crystal  space group  system  functional  remark  result
InIrY2  P4/mmm  (110) surface, 12.1 Å film  DFT (PBEsol)  -  calculated energy band gap 0.00 eV
Ta3Nb3W  Cm  -  DFT (PBEsol)  -  density of states within about 0.4 eV of the Fermi energy 1.184 states/eV per atom; excess enthalpy over a mechanical mixture of C2/m Ta6W and C2/m Nb6W 4.157 meV/atom
CuBi2S4  C2/m  -  DFT (r2SCAN)  -  unit-cell edge length a 12.40 Å; unit-cell edge length b 3.980 Å; c-axis lattice parameter 14.25 Å; ρ_calc 6.361 g/cc; average distance from each atom to its closest neighbor 2.481 Å; lattice angle β of the conventional cell 115.1 deg
Pt2PdNi4  R3m  (11-20) surface, 4.0 Å film  r²SCAN+rVV10  -  net magnetic moment μ 0.76 μB/atom
Sc2BiO  P4/nmm  neutral O vacancy, 32-atom cell, from the pure elements  hybrid DFT (HSE06)  doubtful: it includes the strain energy of another functional's geometry  E_form 5.72 eV
HfZr2Se2Te4  Cm  -  MACE-MPA-0 (machine-learned potential)  doubtful: it includes the strain energy of another functional's geometry  enthalpy of formation -1.03 eV/atom
WZn2MnO6  R3  neutral Mn antisite on the Zn site (6-fold site), 40-atom cell  DD-r²SCANH  not the ground state  calculated largest spacing between adjacent energy levels near the Fermi level 3.040 eV; calculated energy of the lowest unoccupied state relative to the highest occupied state 3.040 eV; cell spin magnetic moment 25 Bohr magnetons; highest spin moment of any atom 4.373 Bohr magnetons
TiAl3-type InPd3  I4/mmm  -  rMS-RPBEl  -  density of states within about 0.4 eV of the Fermi energy 0.613 states/eV per atom
NiTaHf2  P4/mmm  (110) surface, 13.2 Å film  hybrid DFT (HSE06)  -  density of states within about 0.2 eV of the Fermi energy 0.639 states/eV per atom
MAX-phase GaV2C  -  Ga-site Hg, 1 in 8  SCAN+rVV10  -  density of states within about 0.4 eV of the Fermi energy 0.579 states/eV per atom
GaHf3N2  P63/mmc  Ga-site Si, 12.5% Si  DFT (r2SCAN)  -  unit-cell edge length a 3.178 Å; c-axis lattice parameter 19.24 Å; avg. dopant–NN distance (12 neighbors) 2.997 Å; relative variation of the volume per atom -0.428 %
Ga5Co4Mn  P4/mmm  (110) surface, 4.0 Å film  hybrid DFT (HSE06)  doubtful  vacuum work function 4.34 eV
pyrite-type rhodium(IV) oxide  -  (110) surface, 10.2 Å film  r²SCAN+D3(BJ)-ATM  -  surface energy γ 2.14 J m-2
tristrontium aluminate  I4/mmm  -  DFT (r2SCAN)  -  electron effective mass 0.61 mₑ
CuPd2Mg  Fm-3m  (110) surface, 6.4 Å film  r²SCAN+SOC  -  vacuum work function 4.40 eV
AlAgYCa  F-43m  -  PET-OMat-S (machine-learned potential)  -  lowest zone-center optical phonon frequency (negative if imaginary) 81.16 cm⁻¹
In2BiTe  Cmcm  (110) surface, 9.1 Å film  DFT (PBEsol)  -  density of states within about 0.2 eV of the Fermi energy 0.295 states/eV per atom
Ca8Sr3Ba3  P-1  neutral Ba antisite on the Ca site (next to 4 Ba, 6 Ca and 2 Sr), 28-atom cell, from the pure elements  hybrid DFT (HSE06)  doubtful: it includes the strain energy of another functional's geometry  E_form 0.12 eV
TiNiAl6  C2/m  -  rVV10  -  density of states within about 0.2 eV of the Fermi energy 0.419 states/eV per atom
HfZrNi4  F-43m  neutral Ni vacancy, 24-atom cell  r²SCAN+rVV10  -  density of states within about 0.4 eV of the Fermi energy 0.842 states/eV per atom
HgNa2K2As2  R-3m  (11-20) surface, 8.0 Å film  HISS  -  IP 3.43 eV
Zr6AuGa  Pm-3  -  GAM  -  density of states within about 0.4 eV of the Fermi energy 1.008 states/eV per atom
CoMgB  P4/nmm  neutral Mg monovacancy, 24-atom cell  PBEsol+DMFT  -  maximum dynamically screened moment of a d shell in the paramagnetic state 0.088 Bohr magnetons; highest instantaneous on-site magnetic moment of the d electrons 1.383 Bohr magnetons
Al2Cu4TiSc  P4/mmm  neutral Cu antisite on the Al site (8-fold site), 32-atom cell  hybrid DFT (HSE06)  -  density of states within about 0.4 eV of the Fermi energy 0.268 states/eV per atom